| crystal | case | theory | remark | result |
|---|---|---|---|---|
| the gas-phase protolysis Ru(EtCp)2 + N2H4 → Ru(NH2NH)(EtCp) + EtCpH | EtCpH: 1-ethylcyclopentadiene | r2SCAN-D4//ωB97X-D3(BJ) | the same calculation in ωB97M-V missed its lab check on transition metals' reaction enthalpies | enthalpy of reaction at 298 K 216.0 kJ/mol |
| gas-phase reaction Pd(hfac)2 + H2 → PdH(hfac) + Hhfac | hfac: hexafluoroacetylacetonato | r2SCAN-D4//PBE0-D3(BJ) | not checked against measurements | reaction enthalpy at 298 K 168.4 kJ/mol |
| gas-phase reaction SiBrI3 → SiBrI2 + I | - | ωB97M(2)//PBE0-D3(BJ) | - | reaction enthalpy at 298 K 280.1 kJ/mol |
| gas-phase reaction CH3F → CH2F + H | - | ωB97M(2)//PBE0-D3(BJ) | not checked against measurements | reaction enthalpy at 298 K 422.6 kJ/mol |
| the gas-phase insertion TiI4 + SiH2 → Ti(SiH2I)I3 | - | ωB97M-V//ωB97X-D3(BJ) | this method missed its lab check on transition metals' reaction enthalpies | enthalpy of reaction at 298 K -168.0 kJ/mol; ΔrG(100 °C, 1 bar) -115.9 kJ/mol; ΔrG(200 °C, 1 bar) -101.2 kJ/mol; ΔrG(300 °C, 1 bar) -86.5 kJ/mol; ΔrG(400 °C, 1 bar) -71.9 kJ/mol |
| protonolysis reaction Rh(CH2CHCH2)3(g) + H2O2(g) → Rh(CH2CHCH2)2(OOH)(g) + CH3CHCH2(g) | - | r2SCAN-D4//ωB97X-D3(BJ) | the same calculation in ωB97M-V missed its lab check on transition metals' reaction enthalpies | enthalpy of reaction at 298 K 16.1 kJ/mol |
| gas-phase reaction SiBr2(CH3)2 → C2H6 + SiBr2 | - | r2SCAN-D4//PBE0-D3(BJ) | not checked against measurements | reaction enthalpy at 298 K 217.9 kJ/mol |
| gas-phase reaction GeH3(iBu) → GeH4 + Me2C=CH2 | - | ωB97M-V//PBE0-D3(BJ) | not checked against measurements | reaction enthalpy at 298 K 89.4 kJ/mol; ΔG (298 K, 1 bar) 49 kJ/mol; ΔG (500 K, 1 bar) 20 kJ/mol; ΔG (700 K, 1 bar) -8 kJ/mol |
| gas-phase reaction Rh(EtCp)(cod) → RhH(cod) + cyclo[C(CHCH3)CHCHCHCH] | cod: 1,5-cyclooctadiene | PBE0-D3(BJ) | not checked against measurements | reaction enthalpy at 298 K 320.5 kJ/mol; ΔS_rxn (298 K, 1 bar) 206 J/(mol K) |
| gas-phase reaction Zr(NHtBu)(OMe)3 → Zr(NH2)(OMe)3 + Me2C=CH2 | - | CCSD(T)//PBE0-D3(BJ) | not checked against measurements | reaction enthalpy at 298 K 72.9 kJ/mol |
| gas-phase reaction SiH3(GeH3) → SiH2 + GeH4 | - | ωB97M(2)//PBE0-D3(BJ) | - | reaction enthalpy at 298 K 238.6 kJ/mol |
| the gas-phase reaction LaF3 + NH3 → LaF2(NH2) + HF | - | PBE0-D3(BJ) | not checked against measurements | reaction enthalpy at 298 K 136.7 kJ/mol; ΔS_rxn at 298 K and 1 bar 5 J/(mol K) |
| gas-phase reaction Ru(C2H5)Cp(CO) + Si(OH)2(OSiH3)2 → RuH(OSi(OH)(OSiH3)2)(C2H5)Cp(CO) | second reactant: a molecular model of a geminal silanol; surface modeled: silica | PW6B95-D3(BJ)//ωB97X-D3(BJ) | not checked against measurements; a species has a lower, rearranged form | enthalpy of reaction at 298 K 24.6 kJ/mol |
| gas-phase formation of MoH(O)2F and AlH2F from MoO2F2 and AlH3 via ligand exchange | - | r2SCAN-D4//ωB97X-D3(BJ) | not checked against measurements | enthalpy of reaction at 298 K -50.3 kJ/mol |
| gas-phase abstraction Ru(chd)(CO)3 + Cl → Ru(cyclo[CH2CHCHCHCHCH])(CO)3 + HCl | chd: 1,3-cyclohexadiene | PBE0-D3(BJ)//ωB97X-D3(BJ) | the same calculation in ωB97M-V missed its lab check on transition metals' reaction enthalpies | enthalpy of reaction at 298 K -70.1 kJ/mol |
| Ru(CH2CHCH2)2 + H2 → RuH2(CH2CHCH2)2 (gas phase, oxidative addition) | - | PBE0-D3(BJ)//ωB97X-D3(BJ) | the same calculation in ωB97M-V missed its lab check on transition metals' reaction enthalpies | enthalpy of reaction at 298 K -99.1 kJ/mol |